compound & system & functional & remark & result \\
\hline
clean (0001) face of Al$_{2}$O$_{3}$ in the alpha phase & C atom (bonded to 3 H and C; C-C 1.48 Å) of intact adsorbed acetylacetone (enol), coverage 0.73 per nm² & r2SCAN on r2SCAN+rVV10 geometries & at best metastable, as a reacted form is lower & atoms-in-molecules (AIM) charge on C in the ground state 0.03 e; final-state Bader charge of C, including the core-hole charge -1.16 e; ΔN$_{Bader}$ of the adsorbate (core-hole state minus ground state, overestimates charge transfer) 0.12 \\
amorphous InGaZnO$_{4}$ surface at a coverage of 6.9 OH per nm² & C atom (in C10H14InO4; bonded to O and 2 C; one of 4 alike) of the adsorbed product of the step O-H* + In(acac)3 → O-In(acac)2* + Hacac, coverage 0.86 per nm² & r2SCAN on r2SCAN+rVV10 geometries & one small patch, and a learned potential made the glass; the surface is metastable, as it has a lower form; the product may have lower forms; less sure, as electrons probably drifted into a level that the hole pulls down & final-state Bader charge of C, including the core-hole charge -0.34 e; ΔN$_{Bader}$ of the adsorbate (core-hole state minus ground state, overestimates charge transfer) 0.14 \\
(101) face of alpha-cristobalite SiO$_{2}$ carrying 4.9 hydroxyls per square nanometre as single silanols & C atom (in C10H18HfNO; bonded to 3 H and N; one of 2 alike) of the adsorbed product of the step O-Hf(C5H5)(NMe2)2* + iPrOH → O-Hf(C5H5)(NMe2)(OiPr)* + HNMe2 (earlier: HfCp(NMe2)3 binds at O-H and loses NMe2 as HNMe2), coverage 0.61 per nm² & r2SCAN on r2SCAN+rVV10 geometries & the product may have lower forms & atoms-in-molecules (AIM) charge on C in the ground state 0.37 e; final-state Bader charge of C, including the core-hole charge -0.74 e; ΔN$_{Bader}$ of the adsorbate (core-hole state minus ground state, overestimates charge transfer) 0.07 \\
CoSi$_{2}$(111) without adsorbates, its outer trilayer consisting of one Co plane between two Si planes & C atom (bonded to H and 2 C; one of 5 alike) of intact adsorbed MgCp2, coverage 0.91 per nm² & r2SCAN on r2SCAN+rVV10 geometries & partly dissociated, with a bond stretched by over 18% & atoms-in-molecules (AIM) charge on C in the ground state -0.14 e; final-state Bader charge of C, including the core-hole charge -1.26 e; ΔN$_{Bader}$ of the adsorbate (core-hole state minus ground state, overestimates charge transfer) 0.70; peak-to-peak variation of the initial-state carbon 1s shift among like atoms 0.51 eV \\
bare W(110) slab & C atom (in CH3; bonded to 3 H, and to 3 W of the surface) of reacted AlMe2(OiPr) (split into C4H10AlO (on W) and CH3 (on W)), coverage 0.88 per nm² & r2SCAN on r2SCAN+rVV10 geometries & other products may be lower & atoms-in-molecules (AIM) charge on C in the ground state -0.60 e; final-state Bader charge of C, including the core-hole charge -1.32 e; ΔN$_{Bader}$ of the adsorbate (core-hole state minus ground state, overestimates charge transfer) 0.65 \\
clean TiN(100) & C atom (in C6H18HfN3; bonded to 3 H and N; one of 6 alike) of the adsorbed product of the step Hf(NMe2)4 → Hf(NMe2)3* + NMe2*, coverage 0.86 per nm² & r2SCAN on r2SCAN+rVV10 geometries & the program warned about the relaxation's electronic state; the product may have lower forms & atoms-in-molecules (AIM) charge on C in the ground state 0.32 e; peak-to-peak variation of the initial-state carbon 1s shift among like atoms 0.65 eV \\
clean Si(100)-p(2×2) with buckled dimers & C atom (in C6H18N3Sn; bonded to 3 H and N; one of 6 alike) of reacted Sn(NMe2)4 (split into C6H18N3Sn (on Si) and C2H6N (on Si)), coverage 0.85 per nm² & r2SCAN on r2SCAN+rVV10 geometries & other products may be lower & atoms-in-molecules (AIM) charge on C in the ground state 0.36 e; final-state Bader charge of C, including the core-hole charge -0.81 e; ΔN$_{Bader}$ of the adsorbate (core-hole state minus ground state, overestimates charge transfer) 0.16; peak-to-peak variation of the initial-state carbon 1s shift among like atoms 0.49 eV \\
bare Mo(110) slab & C atom (bonded to H and 2 C, and to 3 Mo of the surface) of intact adsorbed HfCp2Me2, coverage 0.89 per nm² & r2SCAN on r2SCAN+rVV10 geometries & partly dissociated, with a bond stretched by over 18%; at best metastable, as a reacted form is lower & atoms-in-molecules (AIM) charge on C in the ground state -0.38 e; final-state Bader charge of C, including the core-hole charge -1.20 e; ΔN$_{Bader}$ of the adsorbate (core-hole state minus ground state, overestimates charge transfer) 0.81 \\
gaseous bis(hexafluoroacetylacetonato)palladium (Pd(hfac)2) & C atom (bonded to O and 2 C; one of 4 alike), isolated molecule & r2SCAN on r2SCAN+rVV10 geometries & - & atoms-in-molecules (AIM) charge on C in the ground state 0.75 e; final-state Bader charge of C, including the core-hole charge -0.29 e \\
hydroxylated ($\bar{1}$11) face of monoclinic-phase HfO$_{2}$ bearing 2.3 terminal and 2.3 bridging OH groups per square nanometer & C atom (in C5H9O2; bonded to 2 O and C) of reacted tBuCOOH (split into C5H9O2 (on Hf) and H (on O)), coverage 0.76 per nm² & r2SCAN on r2SCAN+rVV10 geometries & other products may be lower & atoms-in-molecules (AIM) charge on C in the ground state 1.62 e \\
bare Ru(0001) slab & C atom (bonded to 3 H and C) of intact adsorbed BuOH, coverage 0.99 per nm² & r2SCAN on r2SCAN+rVV10 geometries & - & atoms-in-molecules (AIM) charge on C in the ground state -0.02 e; final-state Bader charge of C, including the core-hole charge -1.13 e; ΔN$_{Bader}$ of the adsorbate (core-hole state minus ground state, overestimates charge transfer) 0.33 \\
4H-silicon carbide & (P$_\text{Si}$ + C$_\text{i}$) complex, 4H polytype, charge -1, on the Si site with 4 C at 1.89 to 1.90 Å & r2SCAN & - & net atomic charge from Bader analysis for one C atom 0.8 Å from the center of the defect -1.82 e; net atomic charge from Bader analysis for one C atom 1.9 Å from the center of the defect -2.45 e; net atomic charge from Bader analysis for one C atom 2.1 Å from the center of the defect -2.07 e; net atomic charge from Bader analysis for one C atom 2.2 Å from the center of the defect -2.54 e; net atomic charge from Bader analysis for one C atom 2.3 Å from the center of the defect -2.54 e; net atomic charge from Bader analysis for one Si atom 2.3 Å from the center of the defect 2.69 e \\